Q: What does HSE06 give for Be1 Mg6 Se3 Te4 in R3m, rhombohedral?
A: The ΔEf is -1.1 eV atom⁻¹.

Task: estimate the PBEsol result for Hg1 Mg1 Te2 in C2/m, monoclinic.
Answer: ΔEf -0.4 eV atom⁻¹

Task: estimate the r²SCAN result for Mg1 Pb4 S4 Se1 in C2/m, monoclinic.
Answer: average volume per atom 26 Å^3/atom

Q: What does PBEsol give for Ni4In5Sn3 in P-43m?
A: The electronic density of states near the Fermi level (within about 0.4 eV) is 0.368 states/eV per atom, the G_Hill is 43.53 GPa, the Hill-averaged Young's modulus is 113.5 GPa, the elastic tensor component C11 is 162.7 GPa, the elastic tensor component C12 is 63.64 GPa and the elastic tensor component C44 is 39.94 GPa.